{"formula": "ScTaRuFe", "sg": "#216", "case": "W_Ta center, sublattice concentration 1/8", "xc": "r2SCAN meta-GGA", "density of states N(E) averaged over approximately EF ± 0.4 eV [states/eV per atom]": 0.489}
{"formula": "TaNb2W6Al3", "sg": "Immm", "xc": "DFT (PBEsol)", "density of states N(E) averaged over approximately EF ± 0.4 eV [states/eV per atom]": 0.889, "polycrystalline shear modulus in the Voigt-Reuss-Hill approximation [GPa]": 54.48, "VRH-averaged elastic modulus E [GPa]": 151.3, "Poisson's ratio from the Hill-averaged bulk and shear moduli": 0.389, "polycrystalline longitudinal sound velocity [km/s]": 4.695, "aggregate shear-wave velocity VS [km/s]": 2.003}
{"formula": "Sc4AuAg2In", "sg": "#166", "case": "neutral Au_Sc center (14-fold site), periodic cell with 32 atoms", "xc": "DFT (PBEsol)", "density of states N(E) averaged over approximately EF ± 0.4 eV [states/eV per atom]": 0.763}
{"formula": "Pt9CuZn2", "sg": "#123", "xc": "vdW-DF2", "density of states N(E) averaged over approximately EF ± 0.4 eV [states/eV per atom]": 0.772}
{"formula": "MAX-phase V2GaC", "case": "Cl_C center, sublattice concentration 1/8", "xc": "r2SCAN meta-GGA", "density of states N(E) averaged over approximately EF ± 0.4 eV [states/eV per atom]": 0.597}
{"formula": "Pt2NiCu3", "sg": "#12", "case": "Pd_Pt center, sublattice concentration 1/12", "xc": "HSE06 hybrid DFT", "density of states N(E) averaged over approximately EF ± 0.4 eV [states/eV per atom]": 0.359}
{"formula": "Ti2SiAsTe2", "case": "neutral v_Te center in a sheet, periodic cell with 24 atoms", "xc": "HISS", "density of states N(E) averaged over approximately EF ± 0.4 eV [states/eV per atom]": 0.339}
{"formula": "Mg2Pt5Sb", "sg": "#55", "case": "neutral v_Pt center (site 2 of 3), periodic cell with 32 atoms", "xc": "BEEF-vdW", "density of states N(E) averaged over approximately EF ± 0.4 eV [states/eV per atom]": 0.363}
{"formula": "Pt6AuIn", "sg": "#123", "xc": "DFT (PBEsol)", "density of states N(E) averaged over approximately EF ± 0.4 eV [states/eV per atom]": 0.853}
{"formula": "Y2Pd6Sb3", "sg": "P31m", "case": "In substituting for Sb, 1 in 9", "xc": "DFT (PBEsol)", "density of states N(E) averaged over approximately EF ± 0.4 eV [states/eV per atom]": 0.450}
{"formula": "Li2GeZrSe4", "sg": "#10", "xc": "DFT (PBEsol)", "density of states N(E) averaged over approximately EF ± 0.4 eV [states/eV per atom]": 0.116, "polycrystalline shear modulus in the Voigt-Reuss-Hill approximation [GPa]": 31.11, "VRH-averaged elastic modulus E [GPa]": 76.49, "Poisson's ratio from the Hill-averaged bulk and shear moduli": 0.229}
{"formula": "TaCu2Zn3", "sg": "#123", "xc": "HSE06 hybrid DFT", "density of states N(E) averaged over approximately EF ± 0.4 eV [states/eV per atom]": 0.268}